Within BEEF-vdW on rev-vdW-DF2 geometries, an ordered monolayer of the carboxylic acid C5H10O2 (R-COOH → RCOO* + ½ H2, R = butyl) on (0001) face of bare cobalt (Γ = 4.76 molecules nm⁻², 1/cell) (remark: not checked against measurements) is found to have a reaction energy per molecule (from the uncoated surface and the gas, negative if favourable) of -1.00 eV and a work function of the uncoated surface of 5.14 eV.
Within DD-RSH-CAM, Er at the Ga position in CuAu-ordered Ga$_{0.5}$Al$_{0.5}$As (atomically ordered alloy) is found to have an only stable charge of 0.00 e.
Within HSE06 on r2SCAN geometries, a Zn atom (bonded to 4 O at 1.94 to 2.21 Å) in amorphous gallium zinc oxide with an atomic Ga:Zn ratio of 1:1 (defect-free quenched configuration #1) (remark: such values missed their lab check; a learned potential made the glass) is found to have a quadrupole coupling C_Q of ⁶⁷Zn of 29.6 MHz.
C40 vanadium disilicide (monocrystalline with (10$\bar{1}$1) top facet, current flow along [$\bar{1}$2$\bar{1}$0], zero surface specularity) was studied in r2SCAN + a Boltzmann size-effect model (remark: not checked against measurements; its bulk resistivity comes from a calculation that missed its lab check), where its square-wire resistivity at 295 K (5 nm wide) equals 101 μΩ cm, its square-wire resistivity at 295 K (10 nm wide) equals 85.5 μΩ cm and its square-wire resistivity at 295 K (20 nm wide) equals 77.5 μΩ cm.
Within RPBE, Cl substituting for Si at the coincidence interface of C54 TiSi2(001) with Si-terminated 3C-SiC(111) (interfacial area of 0.59 nm² per solute, 3:7 surface-cell matching, rotated 10.7°, strains of 1.6% and 1% applied to SiC, a the shortest and c the longest lattice axis) (remark: not checked against measurements; an idealized interface, with no sites tried inside the SiC) is found to have a segregation energy from a substitutional site in bulk TiSi2 (negative if bound) (most stable site) of -1.21 eV.
Within PBE0-D3(BJ) on r2SCAN+rVV10 geometries, the reaction Si-O + H2O → Si-OH + H-O of one molecule with one Si-O bond in glassy Si$_{2}$N$_{2}$O (one representative site, d(Si–O) = 1.64 Å, ∠Si–O–Si = 114°, attacked Si bound to 1 O + 3 N, leaving O to 2 Si) (remark: barely checked against measurements; a learned potential made the glass; probably about 0.2 eV too low, to judge by coupled cluster on molecules; the attacked bond doesn't fully break) is found to have a transition-state energy (relative to the free gas and the empty glass) of 2.04 eV.
One N2 molecule in amorphous SiO$_{2}$ containing one OH for every six silicon atoms (simulated as Si$_{36}$O$_{75}$H$_{6}$) (bottleneck of one cell, ring atoms: 7 Si and 7 O, center to nearest atom of unperturbed glass: 2.06 Å, shortest contact: 2.26 Å for N–H) was studied in r2SCAN+rVV10 (remark: the glass is a bond-switching model), where its length of the hop over the barrier equals 6.3 Å, its largest net move of an atom of the glass in the hop over the barrier equals 0.4 Å, its barrier of that single hop from its shallower side (at coarser settings) equals 1.24 eV and its barrier of that single hop from its deeper side (at coarser settings) equals 1.74 eV.
MoCl5 adsorbed on a full inhibitor layer of benzotriazole (bound by benzotriazole → C6H4N3* + ½ H2; 5.0 per nm²), less one molecule per cell, on bare TiN(100) (1.78 nm² cell) was studied in transition-state theory on optB88-vdW//r2SCAN+rVV10 (remark: not checked against measurements; it binds more strongly between the inhibitors; its electronic state is in doubt; the adsorbed precursor is ionized, so this holds only at about one per cell; with estimated vibrations), where its Arrhenius activation energy of molecular desorption (400 °C) equals 0.99 eV, its log10 of the rate constant of molecular desorption in s⁻¹ (250 °C) equals 7.3, its log10 of the rate constant of molecular desorption in s⁻¹ (400 °C) equals 9.5 and its log10 of the rate constant of molecular desorption in s⁻¹ (550 °C) equals 10.8.
Within B3LYP-D4/C-PCM, TS3 for H$_{3}$PO$_{4}$-assisted Si–N hydrolysis of Si(NHSiH$_{3}$)$_{3}$-NH$_{2}$ (Si3N4 cluster model) in water (3 further explicit waters, etchant at 1 mol/L, associative path; at this point: Si-O forms) is found to have a Si-N distance (bond to the leaving group) of 1.982 Å, a magnitude of the imaginary frequency of 66 cm-1, a Si-O distance (forming bond) of 3.001 Å and an angle between the forming bond and the bond to the leaving group of 89 degrees.
An H atom (of a hydroxyl; nearest O at 0.970 and 1.98 Å; its O has Zn at 1.96 Å (which has 3 O), In at 2.08 Å (6 O)) at an O vacancy holding two H (charge +2; as one H on metal and a hydroxyl; the missing O was bonded to 3 In and 1 Zn; nearest metals In at 2.0 Å, Zn at 2.1 Å, In at 2.3 Å, In at 2.7 Å and Ga at 3.1 Å) in amorphous In-Ga-Zn oxide (In:Ga:Zn = 4:2:3) was studied in r²SCAN (remark: such values missed their lab check, which had only other elements; a learned potential made the glass), where its quadrupole coupling C_Q of ²H equals 0.279 MHz and its field-gradient asymmetry η equals 0.08.
The model's 39 N atoms bonded to six Ta in the electrode in a stack of TaN(001)/amorphous Al$_{2}$O$_{3}$/TaN(001) was studied in PBEsol on r2SCAN geometries (remark: atoms' shifts narrowly missed their lab check; one small model of the interface; the stack has a lower, rebuilt form), where its mean initial-state N 1s binding-energy shift (relative to the mean line inside the electrode) equals 0.10 eV, its lowest initial-state N 1s binding-energy shift (relative to the mean line inside the electrode) equals -0.54 eV and its highest initial-state N 1s binding-energy shift (relative to the mean line inside the electrode) equals 0.41 eV.
Within HSE, Ni at the Si position in 4H-silicon carbide in P6$_{3}$mc (4H polytype, charge -2, spin 1, on the hexagonal site of Si, about C3v symmetry, nucleus: Si with 4 C at 1.83 to 1.91 Å, 3.06 Å from the atom with the most spin, mean of 6 alike) is found to have a net spin on the atom (in its Voronoi cell) of 0.011 electrons and a net d spin on the atom (in its PAW sphere) of 0.005 electrons.
Within r²SCAN, an O atom (bonded to 2 In and 1 Ga; 3.17 Å from the defect) at an O vacancy (charge +2; the missing O was bonded to 2 In and 2 Zn; nearest metals Zn at 1.8 Å, Zn at 2.1 Å, In at 2.3 Å, In at 2.7 Å and Ga at 3.3 Å) in amorphous InGaZnO_x (In/Ga/Zn molar ratio 2/1/1) (remark: not checked against measurements; a learned potential made the glass; includes a lasting rearrangement of the glass; without the cell's charged background, about 0.2 eV higher per unit of positive charge; with the core hole its sign may differ) is found to have an initial-state O 1s binding-energy shift (relative to its element's mean in the defect-free film) of -0.09 eV and an initial-state O 1s binding-energy shift (relative to the same atom without the defect) of 0.16 eV.
Within PBE0-D4//rev-vdW-DF2, solid Rh(C13H19)(cod) (C13H19 has SMILES C=C(C)[CH-]C1=CCC2CC1C2(C)C) (molecular crystal, space group P21, 4 formula units per primitive cell, hypothetical packing copied from the Ir analogue) (remark: the same calculation in rev-vdW-DF2 missed its lab check on differences between like compounds) is found to have a static sublimation energy (no vibrations) of 103.3 kJ/mol, a sublimation enthalpy at 298 K (estimated as the static energy minus 2RT) of 98.3 kJ/mol and a D4 dispersion part of the static sublimation energy of 125.6 kJ/mol.
Within r²SCAN, an In atom (neighbours O at 2.10, 2.10, 2.11, 2.13 and 2.20 Å; nearest metal Ga at 2.98 Å; 5.59 Å from the defect) at an O vacancy holding one H (charge 0; as H on metal; the missing O was bonded to 1 In, 1 Ga and 1 Zn; nearest metals Ga at 1.8 Å, In at 2.1 Å, Zn at 2.5 Å, Ga at 2.9 Å and Zn at 3.1 Å) in amorphous InGaZnO_x (In/Ga/Zn molar ratio 1/2/1) (remark: not checked against measurements; a learned potential made the glass; it may ionize in a larger cell; this method's Ga and In couplings were 30 to 70% too small in two measured radicals; the isotropic part lacks core polarization; this form is never the stable one in HSE06) is found to have an isotropic ¹¹⁵In hyperfine coupling of 209 MHz, a principal ¹¹⁵In hyperfine value (smallest in size) of 204 MHz, a principal ¹¹⁵In hyperfine value (middle in size) of 205 MHz and a principal ¹¹⁵In hyperfine value (largest in size) of 220 MHz.
Within PBE0-D3(BJ), the gas-phase reaction PdCl2(PMe3)2 → PdCl2(PMe3) + PMe3 is found to have a Pd-P distance to the leaving ligand in the reactant of 2.304 Å, a total Wiberg-Mayer bond order to the leaving ligand of 0.48, a relaxed force constant of the bond that breaks of 144 N/m, a Bader charge on the leaving ligand in the reactant of 0.41 e and an electronic dissociation energy to unrelaxed fragments of 213 kJ/mol.
Within r2SCAN on HSE06 geometries, Cu at the Ti position in rutile (titania) (charge 0, spin 3/2, about C1 symmetry, nucleus: Ti with 6 O at 1.88 to 2.10 Å, 3.49 Å from the atom with the most spin) (remark: a lower, rearranged state exists) is found to have a net spin on the atom (in its Voronoi cell) of 0.000 electrons.
An O atom (of a hydroxyl; neighbours Zn at 2.06 Å (which has 4 O), Zn at 2.21 Å (4 O), Zn at 2.30 Å (5 O); H at 0.973 Å; 0.97 Å from the defect) at interstitial H (charge +1; as a hydroxyl; nearest metals Zn at 2.5 Å, Zn at 2.5 Å, Zn at 2.7 Å, Zn at 2.9 Å and Zn at 3.2 Å) in amorphous gallium zinc oxide with an atomic Ga:Zn ratio of 1:2 was studied in LAK on r2SCAN geometries (remark: such values missed their lab check; a learned potential made the glass; includes a lasting rearrangement of the glass), where its quadrupole coupling C_Q of ¹⁷O equals -6.43 MHz and its field-gradient asymmetry η equals 0.37.
a Si dangling bond (backed by two N and one O) with added F near the interface of Si4O5N2 on Si(001) (1.9 Å into the amorphous Si4O5N2 from interface 1) was studied in r²SCAN (remark: one site in one model; shallow levels aren't counted; a lower structure may be missing), where its stable charge across the gap of Si equals 0.00 e.
The reaction O-H* + HfCp2Me2 → O-Hf(C5H5)2Me* + CH4 (HfCp2Me2 = bis(cyclopentadienyl)dimethylhafnium) on OH/NH-covered β-Si$_{3}$N$_{4}$(0001), with 6.0 OH nm⁻² and 6.0 NH nm⁻² (surface cell area 1.50 nm², p = 10 Pa) was studied in transition-state theory on ωB97M-V//r2SCAN+rVV10 (remark: r2SCAN+rVV10 missed its lab check on sticking probabilities; the slab has a lower form), where its log10 of the net rate per site in s⁻¹, ignoring competing reactions (150 °C) equals 0.0, its log10 of the net rate per site in s⁻¹, ignoring competing reactions (250 °C) equals -0.4, its log10 of the net rate per site in s⁻¹, ignoring competing reactions (350 °C) equals -0.6 and its log10 of the net rate per site in s⁻¹, ignoring competing reactions (450 °C) equals -0.7.
Within GGA-PBEsol, the band of the bend of GeH bonded to Ge and two Si (2 modes per cell) at the reacting site before the step Cl* + H* → HCl(g) (at the two atoms of one dimer (Ge-Cl and Ge-H)) on otherwise unpassivated Si(001)-2×1 surface (slab model with a cell area of 2.4 nm²) (remark: not checked against measurements) is found to have an infrared intensity (per cell, field normal to the surface) of 0.0 km/mol.
An In atom (bonded to 6 O; 2.71 Å from the defect) at interstitial H (charge +1; as a hydroxyl; nearest metals In at 2.7 Å, In at 2.8 Å, In at 2.8 Å, Ga at 3.0 Å and In at 3.2 Å) in amorphous indium gallium oxide with an atomic In:Ga ratio of 3:1 was studied in HSE06 on r2SCAN geometries (remark: such values missed their lab check, which had only other elements; a learned potential made the glass; includes a lasting rearrangement of the glass), where its quadrupole coupling C_Q of ¹¹⁵In equals 183 MHz.
Within rev-vdW-DF2, the formation of Al(CH$_{3}$)* and CH$_{3}$CH(CH$_{3}$)O* from Al(CH$_{3}$CH(CH$_{3}$)O)(CH$_{3}$)* on the Al-terminated γ-TiAl(110) slab is found to have a Al-O distance in the transition state (breaking bond) of 2.89 Å, a magnitude of the transition state's imaginary frequency (rigid slab) of 66 cm-1 and a zero-point correction to the forward barrier of -0.02 eV.
Within PBE0-D3(BJ)//ωB97X-D3(BJ), the gas-phase dissociation SnMe3(NC4H8) → SnMe2(NC4H8) + CH3 (ligand: pyrrolidino) (remark: not checked against measurements) is found to have a bond dissociation energy at 0 K of 2.72 eV.
Within CCSD(T)//ωB97X-D3(BJ), the IrO + F channel of gas-phase IrOF dissociation (remark: not checked against measurements; some of this molecule's thresholds have a large triples correction; a ground state's spin is unsure) is found to have a bond dissociation energy at 0 K of 5.52 eV.
Within r2SCAN+rVV10, the etch step (*O)2SiF2 + CF2(g) → (*O)SiF2-CF2-*O (CF2 inserting into the Si-O back bond; once the site has reacted with 1 HF) on fluorine-covered α-cristobalite SiO$_{2}$(101) at 4.9 F atoms/nm² (lateral cell size: 1.63 nm²) is found to have a highest occupied level of the slab (before the step, relative to vacuum) of -9.26 eV, a lowest unoccupied level of the slab (before the step, relative to vacuum) of -2.27 eV and a change in the cell's outward dipole (at the transition state, from the surface before the step) of 0.02 e Å.
Within r2SCAN+rVV10, wurtzite AlN with La on 25% of the cation sites, with the dopants filling whole columns along c (stress-free, Al36La12N48 cell) is found to have a static permittivity perpendicular to c (at fixed strain) of 13.67 and a static permittivity along c (at fixed strain) of 14.06.
Within transition-state theory on HSE06-D3(BJ)//r2SCAN+rVV10, the reaction SiH4 → SiH3* + H* on pristine Ge(100) with tilted dimers in a p(2×2) arrangement (surface cell area 1.28 nm², p = 10 Pa) (remark: r2SCAN+rVV10 missed its lab check on sticking probabilities; a lower path may exist; the product can fall back, so it assumes a further step that takes 1 s) is found to have a log10 of the net rate per site in s⁻¹, ignoring competing reactions (150 °C) of -0.3, a log10 of the net rate per site in s⁻¹, ignoring competing reactions (250 °C) of 0.1, a log10 of the net rate per site in s⁻¹, ignoring competing reactions (350 °C) of 0.5 and a log10 of the net rate per site in s⁻¹, ignoring competing reactions (450 °C) of 0.3.
A substitutional W dopant in cubic diamond (carbon) (global-minimum configuration found for each charge state) was studied in r²SCAN, where its relaxation volume (charge 0) equals 15.5 Å³, its slope of the formation energy with tensile biaxial strain in the (001) plane (charge 0) equals -776 meV/% and its slope of the formation energy with tensile strain under uniaxial stress along [110] (charge 0) equals -383 meV/%.
Within HSE06 (partly with r2SCAN force constants) + T-matrix and Boltzmann transport, As on Zn's site in ZnInGaO4 in R3m (ordered model, charge +3, no free-carrier scattering, 1e20 defects/cm³, averaged over directions) (remark: the same calculation in r2SCAN missed its lab check on dopants that give free carriers; the defect's scattering is probably a little low; the real, disordered material conducts heat much less well; probably a little high, from the phonon mesh) is found to have a reduction of the lattice thermal conductivity at 300 K of 32 % and an added thermal resistivity at 300 K of 19 m K/kW.
Within r2SCAN-D4//ωB97X-D3(BJ), the gas-phase dissociative ionization e⁻ + BBr3(OMe2) → BBr2(OMe2)⁺ + Br + 2 e⁻ (remark: not checked against measurements) is found to have a thermochemical threshold energy at 0 K of 9.38 eV.
benzaldehyde adsorbed on bare monoclinic WO3(001) (adsorbed without dissociation, 0.92/nm²) was studied in ωB97M-V//r2SCAN+rVV10, where its adsorption energy (negative if bound) equals -1.38 eV.